formula, space group, system, functional, remark, E_f [eV atom⁻¹]
orthorhombic V₃W₂Mo₃, "Immm, no. 71", -, DFT-HSE06, doubtful: it includes the strain energy of another functional's geometry, -0.13
tetragonal Nb₂MoSi₂, "P4/mbm, no. 127", -, vdW-DF2, -, -0.30
monoclinic ordered WSe₁.₅Te₀.₅, "Pm, no. 6", "nanosheet, 1 ML", DFT (LDA), doubtful: it includes the strain energy of another functional's geometry, -0.29
monoclinic ordered P₂Se₁.₅S₁.₅, "P2₁, no. 4", -, PBEsol+D3, doubtful: it includes the strain energy of another functional's geometry, -0.11